Q: What does LAK give for LaMg₄Cu [P-62m] (r2SCAN-relaxed structure)?
A: The product ρλ of resistivity and mean free path (constant mean free path, along a) is 35.3 ×10⁻¹⁶ Ω m², the product ρλ of resistivity and mean free path (constant mean free path, along c) is 9.76 ×10⁻¹⁶ Ω m² and the product ρλ of resistivity and mean free path (constant mean free path, from the conductivity's mean over directions) is 18.9 ×10⁻¹⁶ Ω m².

Q: What does LAK give for CaPtIn [Pnma] (DFT-r2SCAN optimised structure, b_0 < a_0 < c_0)?
A: The product ρλ of resistivity and mean free path (constant mean free path, along a) is 19.9 ×10⁻¹⁶ Ω m², the product ρλ of resistivity and mean free path (constant mean free path, along b) is 11.6 ×10⁻¹⁶ Ω m², the product ρλ of resistivity and mean free path (constant mean free path, along c) is 24.4 ×10⁻¹⁶ Ω m² and the product ρλ of resistivity and mean free path (constant mean free path, from the conductivity's mean over directions) is 16.9 ×10⁻¹⁶ Ω m².

Q: What does LAK give for Pd₅HgSe [P4/mmm] (r2SCAN-relaxed structure)?
A: The product ρλ of resistivity and mean free path (constant mean free path, along a) is 24.2 ×10⁻¹⁶ Ω m², the product ρλ of resistivity and mean free path (constant mean free path, along c) is 27.5 ×10⁻¹⁶ Ω m² and the product ρλ of resistivity and mean free path (constant mean free path, from the conductivity's mean over directions) is 25.2 ×10⁻¹⁶ Ω m².

Task: estimate the DFT-HSE06 result for SrRu₂Ge₂ [I4/mmm] (r2SCAN-relaxed structure).
Answer: product ρλ of resistivity and mean free path (constant mean free path, along a) 33.0 ×10⁻¹⁶ Ω m², product ρλ of resistivity and mean free path (constant mean free path, along c) 33.1 ×10⁻¹⁶ Ω m² and product ρλ of resistivity and mean free path (constant mean free path, from the conductivity's mean over directions) 33.1 ×10⁻¹⁶ Ω m²

Q: What does DFT-PBEsol give for GaTa₄Se₈ [F-43m] (r2SCAN-relaxed structure)?
A: The product ρλ of resistivity and mean free path (constant mean free path) is 48.6 ×10⁻¹⁶ Ω m².

Q: What does DFT-PBEsol give for YIrSn [Pnma] (DFT-r2SCAN optimised structure, b_0 < a_0 < c_0)?
A: The product ρλ of resistivity and mean free path (constant mean free path, along a) is 12.8 ×10⁻¹⁶ Ω m², the product ρλ of resistivity and mean free path (constant mean free path, along b) is 15.6 ×10⁻¹⁶ Ω m², the product ρλ of resistivity and mean free path (constant mean free path, along c) is 30.0 ×10⁻¹⁶ Ω m² and the product ρλ of resistivity and mean free path (constant mean free path, from the conductivity's mean over directions) is 17.1 ×10⁻¹⁶ Ω m².

Task: estimate the r²SCAN+SOC result for Hg₂AsF₆ [C2/m] (structure optimized with r2SCAN, axes chosen so that b > c > a) (remark: without dispersion, so weakly bound layers or chains may lie too far apart).
Answer: product ρλ of resistivity and mean free path (constant mean free path, from the conductivity's mean over directions) 55.3 ×10⁻¹⁶ Ω m²

Task: estimate the r²SCAN+SOC result for Zr₂Al₃ [Fdd2] (structure optimized with r2SCAN, axes chosen so that b > a > c).
Answer: product ρλ of resistivity and mean free path (constant mean free path, along a) 22.2 ×10⁻¹⁶ Ω m², product ρλ of resistivity and mean free path (constant mean free path, along b) 28.5 ×10⁻¹⁶ Ω m², product ρλ of resistivity and mean free path (constant mean free path, along c) 14.0 ×10⁻¹⁶ Ω m² and product ρλ of resistivity and mean free path (constant mean free path, from the conductivity's mean over directions) 19.8 ×10⁻¹⁶ Ω m²

Q: What does DFT-PBEsol give for LiBi [P4/mmm] (r2SCAN-relaxed structure)?
A: The product ρλ of resistivity and mean free path (constant mean free path, along a) is 8.63 ×10⁻¹⁶ Ω m², the product ρλ of resistivity and mean free path (constant mean free path, along c) is 16.2 ×10⁻¹⁶ Ω m² and the product ρλ of resistivity and mean free path (constant mean free path, from the conductivity's mean over directions) is 10.2 ×10⁻¹⁶ Ω m².

Q: What does DFT-PBEsol give for Ta5Ni4P4 [I4/m] (r2SCAN structure)?
A: The product ρλ of resistivity and mean free path (constant mean free path, along a) is 25.1 ×10⁻¹⁶ Ω m², the product ρλ of resistivity and mean free path (constant mean free path, along c) is 21.1 ×10⁻¹⁶ Ω m² and the product ρλ of resistivity and mean free path (constant mean free path, from the conductivity's mean over directions) is 23.6 ×10⁻¹⁶ Ω m².

Task: estimate the DFT-PBEsol result for La₂Ni₂In [P4/mbm] (r2SCAN-relaxed structure).
Answer: product ρλ of resistivity and mean free path (constant mean free path, along a) 17.9 ×10⁻¹⁶ Ω m², product ρλ of resistivity and mean free path (constant mean free path, along c) 13.5 ×10⁻¹⁶ Ω m² and product ρλ of resistivity and mean free path (constant mean free path, from the conductivity's mean over directions) 16.1 ×10⁻¹⁶ Ω m²

Q: What does LAK give for LuNi₄P₂ [P4₂/mnm] (r2SCAN-relaxed structure)?
A: The product ρλ of resistivity and mean free path (constant mean free path, along a) is 19.0 ×10⁻¹⁶ Ω m², the product ρλ of resistivity and mean free path (constant mean free path, along c) is 13.2 ×10⁻¹⁶ Ω m² and the product ρλ of resistivity and mean free path (constant mean free path, from the conductivity's mean over directions) is 16.6 ×10⁻¹⁶ Ω m².